Computed values

Within DFT-HSE06, a freestanding sheet of Ga3AlTe2SeS (remark: doubtful: it includes the strain energy of another functional's geometry) is found to have a mixing energy relative to isostructural Al4Te2SeS and Ga4Te2SeS sheets of -23.85 meV atom⁻¹.